DFT results

Crystal; Symmetry; System; Functional; Remark; Result
TiAlN2; I41/amd, no. 141; Ru diffusion via vacancies, ordered-alloy cell, substitutional defect at N as a complex with a N monovacancy; DFT (r2SCAN); "not checked against measurements; a lower path may be missing; activation energies built on it missed their lab check"; "migration barrier in all three dimensions 3.82 eV; highest saddle-point energy for solute jumps, relative to the most stable solute–vacancy pair 3.82 eV"
BN; F-43m; Al migration by the vacancy mechanism, path: the lowest for long-range travel, on B's site, paired with a vacancy of B, charge -3; hybrid DFT (HSE06); not checked against measurements; diffusion energy barrier 3.37 eV